With r2SCAN, we obtain for Sr6Mg2N in Fm-3m (remark: metallic, and in good metals electrons carry most of the heat) a bulk modulus divided by modulus of rigidity of 1.95, a P-wave velocity V_P of 3.52 km/s, a transverse speed of sound of 1.94 km/s, an average speed of sound of 2.17 km/s, a T_Debye of 193 K and a κ_L,min of 0.37 W m-1 K-1.
Calculations on Ca2Au2Sn3 in C2/m with r2SCAN yield a reflectance at 450 nm of 58 %, a reflectance at 550 nm of 60 %, a reflectance at 633 nm of 62 % and a reflectance at 650 nm of 62 %.
With r2SCAN, we obtain for Ga4Pd4Ca3 in I-43m, #217 an unscreened intraband plasma energy of 3.15 eV, a lowest plasmon frequency of 11.37 eV, a −ε_1/ε_2 at 633 nm of 1.3, an opaque-surface solar absorptance α_sol of 36 %, a VLT (10 nm film) of 47 % and an average interband contribution to Im(ε) in the 800–2500 nm range of 50.
With r2SCAN, we obtain for AgSr5O6 in C2/m, #12 a closest Ag–O contact distance of 2.41 angstrom and a closest Sr–O contact distance of 2.45 angstrom.
With r2SCAN, we obtain for NaTaSeS in P63mc a closest Ta–S contact distance of 2.51 angstrom, a closest Ta–Se contact distance of 2.61 angstrom and a closest Na–S contact distance of 2.79 angstrom.
With r²SCAN+rVV10, we obtain for Li3YBr6 (lithium yttrium bromide) in C2, #5 a closest Li–Br contact distance of 2.70 angstrom and a closest Y–Br contact distance of 2.78 angstrom.
With r2SCAN, we obtain for V2EuSr2O8 in R-3m, #166 an electron band mass of 2.20 m0.
With r²SCAN+rVV10, we obtain for C28H10F10 in P-1 an electron band mass of 6.20 m0.
With HSE06, we obtain for Tl4SrZn3F12 in Im-3m a calculated E_g (with SOC) of 5.08 eV.
Calculations on Cu2ErGe2 in I4/mmm, #139 with r2SCAN yield a ρλ along the worst axis of 19.9 ×10⁻¹⁶ Ω m².
Calculations on TlOsSc2 in P4/mmm, #123 with r2SCAN yield an electronic density of states at the Fermi level N(E_F) of 0.31 per eV per atom.
With r2SCAN, we obtain for YCmZr2O7 in Imma, #74 a density-of-states mass of conduction electrons of 0.69 m0, an effective density of states for electrons at room temperature of 1.4e+19 cm^-3, a CB1–CB2 separation within the CBM spin channel of 1.23 eV, an effective mass (holes) of 8.3 m0, a density of states effective mass of holes of 15 m0 and a VB effective density of states at room temperature of 1.4e+21 cm^-3.
Calculations on CaPdAl2 in Cmcm with r2SCAN yield a lightness in the CIE L*a*b* color space of 75, a CIELAB a* of 4, a CIELAB b* of 0.00 and a metric chroma C*_ab of 4.
Calculations on Th2C3 in I-43d with r2SCAN yield a G of 86.6 GPa, a tensile modulus of 218 GPa, a ν of 0.26, a mass density of 10.6 g/cm³, a K of 151 GPa and an elastic anisotropy (universal index) of 0.03.
Calculations on C2H5NS in P2_1/c, #14 with r²SCAN+rVV10 yield a density-of-states mass of conduction electrons of 1.6 m0, an effective density of states for electrons at room temperature of 5e+19 cm^-3, an energy of the next conduction band above the lowest one of 0.26 eV, an effective mass (holes) of 9.2 m0, a density of states effective mass of holes of 11 m0 and a VB effective density of states at room temperature of 8.9e+20 cm^-3.
Calculations on Zn4CaSi3 in P4/mmm, #123 with r2SCAN yield a cell volume per atom of 17 Å³ per atom.